Simulation summary

At the r2SCAN level, Hf$_2$Mo$_3$B$_4$ (Pnma) shows an atomic volume of 12.0 A^3/atom.

At the r2SCAN level, CeTiGe (P4/nmm) shows an atomic volume of 22.7 A^3/atom.